Simulation summary

formula & space group & system & theory & remark & result \\
\hline
PdNiCu$_{4}$ & - & (110)-oriented film, with a thickness of about 9 Å & r2SCAN meta-GGA & - & calculated band gap 0.0 eV \\
Ba$_{2}$MgBiO$_{6}$ & Fm-3m, no. 225 & Ca$_{Mg}$, 1/4 substitution & r2SCAN meta-GGA & - & substitution energy -0.2 eV \\
BaZn2 & Imma & (110) surface, 8.4 Å film & AM05 & - & density of states within about 0.2 eV of the Fermi level 0.689 states/eV per atom \\
Ni2PTe2 & P63/mmc & - & HSE06+D3(BJ) & - & density of states within about 0.2 eV of the Fermi level 0.386 states/eV per atom \\
Sr$_{4}$PoS$_{3}$ & Pm-3m, no. 221 & - & SG4 & - & mean electron effective mass 0.38 electron masses \\
KRh$_{2}$P$_{2}$ & I4/mmm, no. 139 & - & vdW-DF3-opt1 & - & density of states within about 0.2 eV of the Fermi level 0.318 states/eV per atom \\
In$_{3}$Se$_{4}$ & R-3m, no. 166 & Ti$_{In}$ (3-fold site), 1/12 substitution & r2SCAN+rVV10 & - & density of states within about 0.4 eV of the Fermi level 0.267 states/eV per atom \\
Rb$_{2}$MnBr$_{4}$ & I4/mmm, no. 139 & - & HSEsol & - & calculated widest gap near the Fermi level 4.459 eV; calculated gap between filled and empty levels 4.459 eV; largest spin moment on one atom 4.507 μB \\
Pd$_{7}$Au$_{2}$ & P-31m, no. 162 & Au$_{Pd}^{0}$ (next to 2 Au and 10 Pd), supercell of 27 atoms & HSE06 hybrid DFT & - & density of states within about 0.4 eV of the Fermi level 0.963 states/eV per atom \\
Mg2TaN3 & C2/m & Mo substituting for Ta, 1 in 6 & TM & - & net spin moment of the cell 1 μB \\
PdAu$_{2}$Cu$_{2}$Zn$_{2}$ & C2/m, no. 12 & (001)-oriented surface, 12.5 Å thick & r2SCAN+SOC & - & work function 4.6 eV \\
Ca$_{3}$Ga$_{2}$O$_{6}$ & I4/mmm, no. 139 & (101)-oriented surface, 7.4 Å thick & DFT-LDA & - & electron affinity 3.7 eV \\
ordered Rb$_{0.8}$K$_{0.2}$F & Immm, no. 71 & F$_{i}^{0}$, supercell of 30 atoms & GGA-PBEsol & - & calculated widest gap near the Fermi level 4.889 eV; calculated gap between filled and empty levels 0.873 eV \\
NaInP & C2/m & neutral P vacancy, 36-atom cell, from the pure elements & r2SCAN meta-GGA & doubtful & formation energy 1.7 eV \\
Ga$_{3}$Al$_{4}$N$_{7}$ & Cm, no. 8 & Si$_{Ga}$ (site 3 of 3), 1/6 substitution & MACE-MPA-0 (machine-learned potential) & - & substitution energy -1.0 eV \\
IrCo3Te8 & C2/m & sheet, 2 layers & HSE06 hybrid DFT & - & calculated band gap 0.0 eV \\